According to r²SCAN, AlNbN2 (aluminum niobium nitride) (space group P63/mmc) has a modulus of rigidity (G) of 239 GPa and a Young's modulus of 570 GPa.
At the r²SCAN level, Li2SrBr4 (lithium strontium bromide) (space group P4122) shows a modulus of rigidity (G) of 8 GPa and a Young's modulus of 20 GPa.
According to r²SCAN, Lu2HgO4 (lutetium mercury oxide) (space group C2/m) has a modulus of rigidity (G) of 54 GPa and a Young's modulus of 143 GPa.
At the r2SCAN+rVV10 level, La3CdAlS7 (lanthanum cadmium aluminum sulfide) (space group P63) shows a modulus of rigidity (G) of 30 GPa and a Young's modulus of 77 GPa.
At the r²SCAN level, CuTcO4 (copper technetium oxide) (space group P-1) shows a modulus of rigidity (G) of 41 GPa and a Young's modulus of 111 GPa.
According to r2SCAN+rVV10, Cd2SF2 (space group P42/nmc) has a modulus of rigidity (G) of 16 GPa and a Young's modulus of 46 GPa.
At the r2SCAN+rVV10 level, Cs2K2PdTe2Cl2 (space group Pbam) shows a modulus of rigidity (G) of 11 GPa and a Young's modulus of 29 GPa.
At the r²SCAN level, Mg3Be8Al6GeSiN16 (space group P3m1) shows a modulus of rigidity (G) of 138 GPa and a Young's modulus of 334 GPa.
According to r²SCAN, BaAcS2 (barium actinium sulfide) (space group R-3m) has a modulus of rigidity (G) of 33 GPa and a Young's modulus of 83 GPa.
At the r²SCAN level, Ta2Te2O11 (space group P21/c) shows a modulus of rigidity (G) of 98 GPa and a Young's modulus of 232 GPa.
According to r²SCAN, NiRhP6 (nickel rhodium phosphide) (space group C2/m) has a modulus of rigidity (G) of 90 GPa and a Young's modulus of 222 GPa.
At the r²SCAN level, In2Ti2O7 (indium titanium oxide) (space group C2/m) shows a modulus of rigidity (G) of 46 GPa and a Young's modulus of 124 GPa.
According to GGA-PBEsol, CoS (cobalt sulfide) (space group F-43m) has a modulus of rigidity (G) of 18 GPa and a Young's modulus of 51 GPa.
According to GGA-PBEsol, VO(OH) (space group I4/m) has a modulus of rigidity (G) of 39 GPa and a Young's modulus of 103 GPa.
At the r²SCAN level, GeSi2 (space group Imma) shows a modulus of rigidity (G) of 65 GPa and a Young's modulus of 156 GPa.
At the r2SCAN+rVV10 level, LiCa2ICl3F (space group P-1) shows a modulus of rigidity (G) of 6 GPa and a Young's modulus of 17 GPa.